| Formula | Space group | System | Theory | Remark | Density of states N(E) averaged over approximately EF ± 0.2 eV [states/eV per atom] |
|---|---|---|---|---|---|
| trigonal NbSSe | P-3m1, trigonal | nanosheet, number of layers: 1 | DFT (PBEsol) | - | 0.887 |
| hexagonal silver arsenide | P63/mmc, hexagonal | (0001) face, film thickness 9.6 Å | DFT (PBE) | - | 0.477 |
| hcp rhodium | P63/mmc, hexagonal | (10-11) face, film thickness 10.4 Å | optB88-vdW | - | 1.772 |
| Pd3PtTe4 | - | (10-10)-cut slab, roughly 7 Å in thickness, outermost Te sites occupied by Se | DFT-LDA | - | 0.666 |
| CoNiGeSi3 | R3m | - | r2SCAN meta-GGA | - | 0.195 |
| Ta3GeSi5 | - | (001)-cut slab, film thickness ca. 13 Å, {0001} surface in the underlying hexagonal setting | DFT (PBE) | - | 0.632 |
| trigonal ZrSeTe | P3m1, trigonal | nanosheet, number of layers: 1 | DFT-LDA | - | 0.254 |
| MoReS4 | Cm | sheet, 1 layer | DFT-LDA | - | 0.503 |
| Au4Ag | C2/m | (001) surface, 6.1 Å film | DFT (PBE) | - | 0.322 |
| ThCu2 | P6/mmm | (11-20) surface, 10.8 Å film | DFT (PBEsol) | - | 0.857 |
| NiAs-type SnCu | - | (10-10) face, film thickness 10.7 Å | DFT (PBEsol) | doubtful | 0.436 |
| monoclinic Pt2Ni3Cu | P2/m, monoclinic | - | DFT (PBE) | - | 1.520 |